crystal & space group & theory & result \\
\hline
Ru$_{7}$Al & #42 & hybrid DFT (HSE06) & density of states within about 0.2 eV of the Fermi energy 0.701 states/eV per atom \\
In5P4Sb & I-4 & DFT (r2SCAN) & mean atomic volume 27.4 Å3/atom \\
TaW4 & I4/m & hybrid DFT (HSE06) & lowest ω$_{opt}$(Γ) (< 0 if imaginary) 152.1 1/cm \\
ordered Ge$_{0.5}$Si$_{0.5}$O$_{2}$ & #65 & HSE06+BSE & refractive index at 589 nm including excitonic effects 1.932 \\